Computed values

| Crystal | Case | Theory | Remark | Result |
|---|---|---|---|---|
| model 2 of the a-SiO2/a-InGaZnO4 interface with a nearby oxygen vacancy | 0.4 Å into the amorphous SiO2 from interface 1 | HISS | one site in one model; one charge is only metastable; includes a wider rearrangement of the stack; the same calculation in HSE06 missed its lab check | (0/-1) charge transition level above the a-InGaZnO4 VBM 5.14 eV; (0/-2) charge transition level above the a-InGaZnO4 VBM 4.57 eV |
| substitutional Si on an Al site with added H near the amorphous Al2O3/amorphous InGaZnO4 interface | 0.9 Å into the amorphous Al2O3 from interface 1 | DFT (r2SCAN) | one site in one model; one charge is only metastable; the passivant doesn't stay bonded at the defect; the same calculation in HSE06 missed its lab check | (+2/0) charge transition level above the a-InGaZnO4 VBM 2.74 eV |